Computed values

| Compound | Case | Theory | Remark | Result |
|---|---|---|---|---|
| regular Si-Si bond with an added S atom near the SiO$_2$/Si(001) interface | at a depth of 0.2 Å in amorphous SiO$_2$ from interface 2 | hybrid DFT (HSE06) | one site in one model | net spin magnetic moment in charge state +1 1 Bohr magnetons; d$_{min}$ of the S atom (bond to Si, q = +1) 2.186 angstrom; IAO partial charge on S (charge state +1) -0.28 e; largest Hirshfeld atomic magnetic moment, on Si, in charge state +1 0.51 Bohr magnetons |
| Ga on Si's site near the interface of Si3N4 on the polar faces of GaN | 5.6 Å into the amorphous Si3N4 from interface 1, the Ga face, (0001), of GaN against Si3N4, at a site bonded to 4 N | hybrid DFT (HSE06) | one site in one model; its depth differs with its charge | net spin magnetic moment in charge state +1 0.00 Bohr magnetons; d$_{min}$ of the Ga atom (bond to N, q = +1) 1.832 angstrom; IAO partial charge on Ga (charge state +1) 0.94 e |
| substitutional defect P_W in an unsupported 2H-WS$_2$ sheet one monolayer thick | - | hybrid DFT (HSE06) | the spin is unsure; such sites, shapes and spins missed their lab check | net spin magnetic moment (q = +1) 2 Bohr magnetons |
| O vacancy with added S near the amorphous HfO$_2$/amorphous Al$_2$O$_3$ interface | at a depth of 0.1 Å in amorphous Al$_2$O$_3$ from interface 1 | hybrid DFT (HSE06) | one site in one model; its depth differs with its charge | net spin magnetic moment in charge state +3 1 Bohr magnetons; d$_{min}$ of the S atom (bond to O, q = +3) 1.595 angstrom; IAO partial charge on S (charge state +3) 0.51 e; largest Hirshfeld atomic magnetic moment, on S, in charge state +3 0.64 Bohr magnetons |
| C vacancy near the interface of SiO$_2$ on the (11$\bar{2}$0) face of 4H-SiC | distance to interface 1: 2.3 Å, within 4H-SiC, site coordination: 4 Si | hybrid DFT (HSE06) | one site in one model; involves a charge that breaks a bond of the interface's own | net spin magnetic moment in charge state -2 0.00 Bohr magnetons; shortest Si–Si internuclear distance across the vacancy with defect charge q = -2 2.51 angstrom |
| one Br atom on free-standing graphene with a divacancy whose 4 rim atoms are replaced by N and O in turn | at the landing position | RPBE-D3(0) on r2SCAN+rVV10 geometries | - | M$_{tot}$ (spin) 0.91 Bohr magnetons |
| interstitial O near the interfaces of the HfO$_2$/SiO$_2$ stack on Si(001) | 2.0 Å into the amorphous SiO2 from interface 2, the first interface of SiO2 with HfO2, bonded to 2 Hf + 1 Si at charge -2 | hybrid DFT (HSE06) | one site in one model; the defect moves or rebonds away from this site | net spin magnetic moment in charge state -2 0.00 Bohr magnetons; d$_{min}$ of the O atom (bond to Si, q = -2) 1.637 angstrom; IAO partial charge on O (charge state -2) -0.82 e |
| interstitial O near the interface of Al2O3 on As-terminated In0.5Ga0.5As(001) | 3.1 Å into the In0.5Ga0.5As from interface 1, the upper As-terminated (001) face of In0.5Ga0.5As against Al2O3, bonded to 1 As + 1 Ga at charge 0, bonded to 1 Al + 1 Ga at charge -2 | hybrid DFT (HSE06) | one site in one model; its depth differs with its charge | net spin magnetic moment in charge state -1 1 Bohr magnetons; d$_{min}$ of the O atom (bond to Al, q = -1) 1.730 angstrom; IAO partial charge on O (charge state -1) -0.89 e; largest Hirshfeld atomic magnetic moment, on As, in charge state -1 0.58 Bohr magnetons |